{"formula": "As2BaFeZn", "sg": "P4/nmm", "case": "double counting: fixed, bands: r2scan, kelvin: 600", "xc": "r²SCAN+DMFT at 600 K with a fixed double counting, paramagnetic", "PM-state E_gap (DMFT) [eV]": 0.0, "largest dynamically screened local magnetic moment along a single axis in the paramagnetic phase (DMFT) [Bohr magnetons]": 1.25, "maximum DMFT instantaneous local moment √⟨m_z²⟩ [Bohr magnetons]": 2.21}
{"formula": "CFe2SiY", "sg": "Cmcm", "case": "double counting: fixed, bands: pbesol, kelvin: 600", "xc": "PBEsol+DMFT at 600 K with a fixed double counting, paramagnetic", "PM-state E_gap (DMFT) [eV]": 0.0, "DMFT quasiparticle mass enhancement m*/mb": 1.92, "Sommerfeld parameter γ per f.u. in dynamical mean-field theory (DMFT) [mJ/(mol K²)]": 36.2, "largest dynamically screened local magnetic moment along a single axis in the paramagnetic phase (DMFT) [Bohr magnetons]": 0.67, "maximum DMFT instantaneous local moment √⟨m_z²⟩ [Bohr magnetons]": 1.84, "experimental value": "CFe2SiY (Cmcm): band gap 0 eV (a metal, no gap)"}
{"formula": "CrScSi", "sg": "P4/nmm", "case": "double counting: fixed, bands: pbesol, kelvin: 600", "xc": "PBEsol+DMFT at 600 K with a fixed double counting, paramagnetic", "PM-state E_gap (DMFT) [eV]": 0.0, "DMFT local moment m_loc on long timescales [Bohr magnetons]": 2.55, "DMFT instantaneous local magnetic moment [Bohr magnetons]": 3.1}
{"formula": "Rh3V2O10", "sg": "P42/mnm", "case": "double counting: following, bands: pbesol, kelvin: 600", "xc": "PBEsol+DMFT at 600 K, paramagnetic", "PM-state E_gap (DMFT) [eV]": 0.0, "largest dynamically screened local magnetic moment along a single axis in the paramagnetic phase (DMFT) [Bohr magnetons]": 0.46, "maximum DMFT instantaneous local moment √⟨m_z²⟩ [Bohr magnetons]": 1.38}
{"formula": "Mn3TiTe4", "sg": "P-43m", "case": "double counting: fixed, bands: pbesol, kelvin: 600", "xc": "PBEsol+DMFT at 600 K with a fixed double counting, paramagnetic", "PM-state E_gap (DMFT) [eV]": 0.0, "largest dynamically screened local magnetic moment along a single axis in the paramagnetic phase (DMFT) [Bohr magnetons]": 4.31, "maximum DMFT instantaneous local moment √⟨m_z²⟩ [Bohr magnetons]": 4.36}
{"formula": "Co2MgY", "sg": "P2/m", "case": "double counting: fixed, bands: pbesol, kelvin: 600", "xc": "PBEsol+DMFT at 600 K with a fixed double counting, paramagnetic", "PM-state E_gap (DMFT) [eV]": 0.0, "DMFT quasiparticle mass enhancement m*/mb": 2.18, "Sommerfeld parameter γ per f.u. in dynamical mean-field theory (DMFT) [mJ/(mol K²)]": 58.9, "largest dynamically screened local magnetic moment along a single axis in the paramagnetic phase (DMFT) [Bohr magnetons]": 0.83, "maximum DMFT instantaneous local moment √⟨m_z²⟩ [Bohr magnetons]": 1.59}
{"formula": "LaMn4Sb12", "sg": "Im-3", "case": "double counting: fixed, kelvin: 600", "xc": "PBEsol+DMFT at 600 K with a fixed double counting, paramagnetic", "PM-state E_gap (DMFT) [eV]": 0.0, "DMFT local moment m_loc on long timescales [Bohr magnetons]": 2.80, "DMFT instantaneous local magnetic moment [Bohr magnetons]": 3.13}
{"formula": "AlMn5Ti3", "sg": "P63/mcm", "case": "double counting: fixed, bands: pbesol, kelvin: 600", "xc": "PBEsol+DMFT at 600 K with a fixed double counting, paramagnetic", "PM-state E_gap (DMFT) [eV]": 0.0, "DMFT quasiparticle mass enhancement m*/mb": 1.40, "Sommerfeld parameter γ per f.u. in dynamical mean-field theory (DMFT) [mJ/(mol K²)]": 34.8, "largest dynamically screened local magnetic moment along a single axis in the paramagnetic phase (DMFT) [Bohr magnetons]": 0.53, "maximum DMFT instantaneous local moment √⟨m_z²⟩ [Bohr magnetons]": 2.08}
{"formula": "Mn9Nb4Sn5TaZr", "sg": "I-4", "case": "double counting: fixed, bands: r2scan, kelvin: 600", "xc": "r²SCAN+DMFT at 600 K with a fixed double counting, paramagnetic", "PM-state E_gap (DMFT) [eV]": 0.0, "largest dynamically screened local magnetic moment along a single axis in the paramagnetic phase (DMFT) [Bohr magnetons]": 1.15, "maximum DMFT instantaneous local moment √⟨m_z²⟩ [Bohr magnetons]": 2.36}
{"formula": "Fe4KSb12", "sg": "Im-3", "case": "double counting: fixed, bands: r2scan, kelvin: 600", "xc": "r²SCAN+DMFT at 600 K with a fixed double counting, paramagnetic", "PM-state E_gap (DMFT) [eV]": 0.0, "largest dynamically screened local magnetic moment along a single axis in the paramagnetic phase (DMFT) [Bohr magnetons]": 0.80, "maximum DMFT instantaneous local moment √⟨m_z²⟩ [Bohr magnetons]": 1.76}
{"formula": "FePtSi2", "sg": "Pmn21", "case": "double counting: fixed, bands: pbesol, kelvin: 600", "xc": "PBEsol+DMFT at 600 K with a fixed double counting, paramagnetic", "PM-state E_gap (DMFT) [eV]": 0.0, "DMFT quasiparticle mass enhancement m*/mb": 2.30, "Sommerfeld parameter γ per f.u. in dynamical mean-field theory (DMFT) [mJ/(mol K²)]": 24.1, "largest dynamically screened local magnetic moment along a single axis in the paramagnetic phase (DMFT) [Bohr magnetons]": 0.80, "maximum DMFT instantaneous local moment √⟨m_z²⟩ [Bohr magnetons]": 1.80}
{"formula": "Ba4O12Ru3", "sg": "R-3m", "case": "double counting: following, bands: r2scan, kelvin: 600", "xc": "r²SCAN+DMFT at 600 K, paramagnetic", "PM-state E_gap (DMFT) [eV]": 0.0, "DMFT instantaneous local magnetic moment [Bohr magnetons]": 2.46}
{"formula": "Co2Rh", "sg": "I4/mmm", "xc": "r²SCAN+DMFT at 600 K with a fixed double counting, paramagnetic", "PM-state E_gap (DMFT) [eV]": 0.0, "maximum DMFT instantaneous local moment √⟨m_z²⟩ [Bohr magnetons]": 1.69, "largest dynamically screened local magnetic moment along a single axis in the paramagnetic phase (DMFT) [Bohr magnetons]": 1.04}
{"formula": "Li2NNi", "sg": "P-3m1", "case": "double counting: fixed, bands: r2scan, kelvin: 600", "xc": "r²SCAN+DMFT at 600 K with a fixed double counting, paramagnetic", "PM-state E_gap (DMFT) [eV]": 0.0, "largest dynamically screened local magnetic moment along a single axis in the paramagnetic phase (DMFT) [Bohr magnetons]": 0.20, "maximum DMFT instantaneous local moment √⟨m_z²⟩ [Bohr magnetons]": 1.07}
{"formula": "Mn3VZr2", "sg": "P63/mmc", "case": "double counting: fixed, kelvin: 600", "xc": "PBEsol+DMFT at 600 K with a fixed double counting, paramagnetic", "PM-state E_gap (DMFT) [eV]": 0.0, "DMFT quasiparticle mass enhancement m*/mb": 2.20, "Sommerfeld parameter γ per f.u. in dynamical mean-field theory (DMFT) [mJ/(mol K²)]": 52.7, "largest dynamically screened local magnetic moment along a single axis in the paramagnetic phase (DMFT) [Bohr magnetons]": 1.20, "maximum DMFT instantaneous local moment √⟨m_z²⟩ [Bohr magnetons]": 2.47}
{"formula": "Ga3La4Ni", "sg": "Pmm2", "xc": "PBEsol+DMFT at 600 K with a fixed double counting, paramagnetic", "PM-state E_gap (DMFT) [eV]": 0.0, "DMFT quasiparticle mass enhancement m*/mb": 1.03, "Sommerfeld parameter γ per f.u. in dynamical mean-field theory (DMFT) [mJ/(mol K²)]": 22.5, "maximum DMFT instantaneous local moment √⟨m_z²⟩ [Bohr magnetons]": 1.01, "largest dynamically screened local magnetic moment along a single axis in the paramagnetic phase (DMFT) [Bohr magnetons]": 0.06}